First-principles data

## interstitial As at the Σ13 (510)[001] symmetric tilt grain boundary in diamond-cubic Si, charge 0, one solute atom per 1.51 nm²
GGA-PBEsol results
remark: not checked against measurements
solute trapping energy at the most stable trap site relative to an interstitial site in bulk Si, negative if trapped: -1.89 eV